DFT results

Task: estimate the PBE result for RuAl2 (space group I4/mmm) (remark: without LO-TO splitting).
Answer: ω_max(Γ) 440 cm⁻¹

Task: estimate the PBE result for ordered Sc₀.₂₅Al₀.₂₅Ga₀.₅N (space group R3m, rhombohedral) ((0001)-plane biaxial strain: +0.8%).
Answer: ΔE vs. the undeformed cell 1.959 meV atom⁻¹ and ⟨σ∥⟩ (tension positive) 4.116 GPa

Q: What does rev-vdW-DF2 give for ordered Sn₀.₂₅Ge₀.₇₅Se (space group Pm, monoclinic)?
A: The formation enthalpy is -0.30 eV per atom.

Task: estimate the optB88-vdW result for Zr3CN2 (space group C2/m) (C2/m order with 50% unlike pairs).
Answer: density of states within about 0.4 eV of the Fermi energy 0.282 states/eV per atom